monoclinic Mo2Y5S12 (C2/m) by PBEsol+DMFT => largest local d moment surviving at long times in the paramagnet 0.388 μB, max. instantaneous d moment 1.755 μB, quasiparticle mass enhancement 1.239
tetragonal AlGaSb2 (110) surface (I-42d), 8.7 Å thin film by HISS+SOC => computed energy gap 1.33 eV
tetragonal Co2CaSi2 (100) surface (I4/mmm), 11.5 Å thin film by HSEsol => density of states within about 0.2 eV of the Fermi energy 0.358 states/eV per atom
orthorhombic Zr2Sr3BaS4Te4 (Amm2) by BLYP (remark: doubtful: the gap is so narrow that the bands may be crossed or inverted) => computed energy gap 0.02 eV
GeTe (R-3m), sheet, 3 layers by r2SCAN+rVV10 => E_vac − E_CBM 4.02 eV [experiment: GeTe (R3m): electron affinity 4.2 eV (2e+20 carriers per cm³, from Al-Al2O3-GeTe junction, tunnelling)]
orthorhombic NiPuC2 (010) surface (Amm2), 6.8 Å thin film by PBEsol+SOC => net magnetization 1.23 μB/atom
Au2Cu3Al2, (001) film, about 13 Å thick (on the ordered crystal's own axes), with In for the outermost Al by r²SCAN => workfunction 4.27 eV
Cs4HgP2 (R-3m), neutral Hg-on-P antisite, 28-atom cell, from the pure elements by GGA-PBEsol => energy of formation 1.49 eV
monoclinic Cu9LaSr2 (C2/m), substitutional zinc on the copper site (Zn_Cu) (site 3 of 3), sublattice concentration 1/27 by HSE03 => density of states within about 0.4 eV of the Fermi energy 0.431 states/eV per atom
rhombohedral Al3GaP3Sb (R3m) by LDA (remark: doubtful: it includes the strain energy of another functional's geometry) => formation energy -0.42 eV atom⁻¹
tetragonal Mg2KCsAs2 (P4mm) by PET-MAD-S 1.6 (machine-learned potential) => polycrystalline shear modulus in the Voigt-Reuss-Hill approximation 15.76 GPa, modulus of elasticity (Hill average) 37.49 GPa, elastic modulus C11 62.25 GPa, elastic modulus C12 3.97 GPa, elastic modulus C13 11.46 GPa, elastic modulus C33 20.97 GPa
orthorhombic BiNiZr (Cmcm), freestanding sheet, layer number N = 1 by r2SCAN+D3(BJ) => workfunction 4.19 eV
orthorhombic Al5Cu2NiIr2 (Amm2), substitutional cadmium on the aluminum site (Cd_Al) (next to 6 Al, 6 Cu and 2 Ni), sublattice concentration 1/20 by r2SCAN+SOC (remark: doubtful: it includes the strain energy of another functional's geometry) => ΔE_sub 0.85 eV
KGaTe2 (I-42d) by r²SCAN => computed energy gap 1.80 eV
orthorhombic In3Se2S2 (Imma) by vdW-DF-cx (remark: doubtful: it includes the strain energy of another functional's geometry) => formation energy -0.51 eV atom⁻¹
rhombohedral Zr2Ti4C5 (R-3m), neutral zirconium on the titanium site (Zr_Ti) (site 1 of 2), simulation box of 33 atoms by MGGAC => density of states within about 0.4 eV of the Fermi energy 0.448 states/eV per atom
Ga4AlSb5 (I-4m2), Ge substituting for Sb (site 1 of 3), 1 in 15 by r²SCAN => ΔE_sub 0.84 eV
Hg2Zn6S5Se3 (R3m), As substituting for Se (site 1 of 3), 1 in 9 by PBEsol0 => computed width of the largest electronic gap close to E_F 0.702 eV, computed E_LUMO − E_HOMO 0.000 eV
orthorhombic VOBr2 (Immm), freestanding sheet, layer number N = 1 by HISS (remark: doubtful: this k-mesh is coarse for a metal) => IP 7.68 eV
Ag2CuPS4 (I-4) by HSE03 => computed energy gap 2.17 eV
tetragonal PdPtSi (P4/nmm), substitutional gallium on the silicon site (Ga_Si), sublattice concentration 1/8 by MS-B86bl => density of states within about 0.4 eV of the Fermi energy 0.142 states/eV per atom
Y2OBr2, freestanding sheet by TASK => IP 4.12 eV
Sr2In2O5, (100) film, about 14 Å thick (on the ordered crystal's own axes), with Ca for the outermost Sr by HISS => computed direct band gap 4.005 eV
tetragonal InAgAu (100) surface (I4mm), 10.7 Å thin film by HISS+SOC (remark: doubtful: it includes the strain energy of another functional's geometry) => E_surf 0.82 J/m^2
PtNiF2 (R-3m), (11-20) surface, 4.2 Å film by r2SCAN+rVV10 (remark: doubtful) => DOS spin polarization near E_F -61.84 %
Zr4N5, film, in (100) orientation,, thickness t ≈ 11 Å by WC => density of states within about 0.2 eV of the Fermi energy 0.156 states/eV per atom
Fe7Co (P-6m2), (11-20) surface, 4.9 Å film by EAM (force field) => E_surf 1.71 J/m^2
Al2InGaTeSe3 (Pm) by rev-vdW-DF2 => electron effective mass m* 0.13 m_e
monoclinic Sn4SeTe3 (110) surface (P2/c), 11.1 Å thin film by rev-vdW-DF2 => IP 4.29 eV
tetragonal Ti6C2N (101) surface (P42/mnm), 8.7 Å thin film by r²SCAN => workfunction 3.32 eV
monoclinic Pt7Rh3 (100) surface (C2/m), 20.6 Å thin film by r2SCAN+SOC => workfunction 4.89 eV
rhombohedral Fe6MgGe4 (R-3m) by GGA-PBEsol => density of states within about 0.4 eV of the Fermi energy 0.887 states/eV per atom, DOS spin polarization near E_F -47.26 %, largest atomic spin magnetic moment 1.692 μB